Calculated properties

- ordered Ba1.5Ca0.5Ti2O5 in #139: r2SCAN density of states within about 0.4 eV of the Fermi energy 0.315 states/eV per atom, spin polarization near the Fermi level 18.40 %, arithmetic mean of the Voigt and Reuss shear moduli 75.70 GPa, polycrystalline Young's modulus (Hill) 190.8 GPa, C11 303.3 GPa, C12 97.02 GPa
- Ti4Mn3Fe in #139, I4/mmm-ordered, unlike-pair fraction 50%: PBEsol density of states within about 0.4 eV of the Fermi energy 1.057 states/eV per atom, energy relative to the ordered P4/mmm structure -0.475 meV/atom
- V2Ni5Pd5 in #47, same cell size and shape as Nb2Ni5Pd5: PBEsol density of states within about 0.4 eV of the Fermi energy 1.193 states/eV per atom, largest on-site spin moment 0.004 Bohr magnetons
- NbMoSeTe3 in #187: TASK density of states within about 0.4 eV of the Fermi energy 0.509 states/eV per atom
- Cr6CoRh in #115: optPBE-vdW (remark: doubtful) density of states within about 0.4 eV of the Fermi energy 1.388 states/eV per atom, spin polarization near the Fermi level -2.79 %, largest on-site spin moment 0.674 Bohr magnetons
- PtBr3 in P321: LDA density of states within about 0.4 eV of the Fermi energy 0.594 states/eV per atom
- Ga7NAs6 in #160, same cell size and shape as In7NAs6: PBEsol density of states within about 0.4 eV of the Fermi energy 0.127 states/eV per atom
- VSeTe in P-3m1: TASK density of states within about 0.4 eV of the Fermi energy 0.252 states/eV per atom, spin polarization near the Fermi level 36.55 %, largest on-site spin moment 1.557 Bohr magnetons
- NbMo2Si3C6 in #156: HSE06 density of states within about 0.4 eV of the Fermi energy 0.267 states/eV per atom
- Mn4HgO5 in #87, FM state: rSCAN density of states within about 0.4 eV of the Fermi energy 0.252 states/eV per atom, spin polarization near the Fermi level 78.98 %, largest on-site spin moment 4.439 Bohr magnetons
- Nb4Ru4CN3 in #25: HSE06 density of states within about 0.4 eV of the Fermi energy 0.350 states/eV per atom
- MgZrIrRh in #111: r2SCAN+rVV10 density of states within about 0.4 eV of the Fermi energy 0.299 states/eV per atom
- Cu5Au5Sn2 in #3: PBEsol density of states within about 0.4 eV of the Fermi energy 0.291 states/eV per atom
- PdAgCuS4 in Imma, at 3 GPa: r2SCAN (remark: doubtful: the average over energy may be far from the value at the Fermi level itself, and can even change the other way) density of states within about 0.4 eV of the Fermi energy 0.425 states/eV per atom
- Hf3MnPd12 in P4/mmm, +4.5% shear strain between [001] and [110]: PBEsol density of states within about 0.4 eV of the Fermi energy 0.372 states/eV per atom, spin polarization near the Fermi level 14.67 %, energy relative to the unstrained structure 11.15 meV/atom, shear component of the stress tensor 5.208 GPa
- Mn3IrRhSe8 in #8, at 4 GPa: HSEsol (remark: not the ground state; doubtful: this method may have relaxed the cell to another structure than the given one) density of states within about 0.4 eV of the Fermi energy 0.189 states/eV per atom, spin polarization near the Fermi level 81.68 %, largest on-site spin moment 4.429 Bohr magnetons
- orthorhombic BiNiO3 in Pnma: OFR2 (remark: doubtful: a missing or small moment may come from starting with too little spin, or none) density of states within about 0.4 eV of the Fermi energy 0.430 states/eV per atom
- CrPt5P in P4/mmm, spins ferromagnetic: LDA density of states within about 0.4 eV of the Fermi energy 0.752 states/eV per atom, spin polarization near the Fermi level 70.48 %, largest on-site spin moment 2.885 Bohr magnetons
- Ga2AlNAs2 in #156: r2SCAN density of states within about 0.4 eV of the Fermi energy 0.077 states/eV per atom
- Sn3Pb3C4Ge2 in #25: HSE06 density of states within about 0.4 eV of the Fermi energy 0.099 states/eV per atom
- V6Cr2Mo3In in #71: PBEsol density of states within about 0.4 eV of the Fermi energy 0.821 states/eV per atom
- Ni7AgCuSn3 in #44: PBEsol density of states within about 0.4 eV of the Fermi energy 0.695 states/eV per atom
- Pd8Sn3 in #12, uniaxially strained by +4.5% along [100], zero transverse strain: r2SCAN+D3(BJ)-ATM (remark: doubtful: the average over energy may be far from the value at the Fermi level itself, and can even change the other way) density of states within about 0.4 eV of the Fermi energy 0.426 states/eV per atom
- InGeTe2 in #227: BEEF-vdW density of states within about 0.4 eV of the Fermi energy 0.407 states/eV per atom
- Sr3LiPd3 in #63: r2SCAN+SOC density of states within about 0.4 eV of the Fermi energy 0.404 states/eV per atom
- NaRuFeP2 in F222, F222 order: PBEsol (remark: doubtful: it relaxed to a cell whose proportions differ from the given one's by over 8%) density of states within about 0.4 eV of the Fermi energy 0.527 states/eV per atom, energy relative to the ordered I-4m2 structure -11.54 meV/atom
- MgSb2 in #64: r2SCAN (remark: doubtful) density of states within about 0.4 eV of the Fermi energy 0.095 states/eV per atom
- RhSn4 in #152, at 1 GPa: HSE06 density of states within about 0.4 eV of the Fermi energy 0.245 states/eV per atom
- SrCa2Cr3Ni3P6 in #22, at 6 GPa: M06-SX density of states within about 0.4 eV of the Fermi energy 0.242 states/eV per atom
- CoAg in #166, (10-11)-layered antiferromagnetic order: PBEsol density of states within about 0.4 eV of the Fermi energy 1.573 states/eV per atom, largest on-site spin moment 1.511 Bohr magnetons, energy relative to the ferromagnetically initialized state 172.9 meV per Co atom
- Sr3Ta2TiO9 in #164, under uniaxial strain of -2.4% in the [11-20] direction: LDA density of states within about 0.4 eV of the Fermi energy 0.204 states/eV per atom, energy relative to the unstrained structure 5.700 meV/atom, uniaxial stress σ (positive in tension) -6.211 GPa
- ScBN2 in #187: r2SCAN+rVV10 density of states within about 0.4 eV of the Fermi energy 0.278 states/eV per atom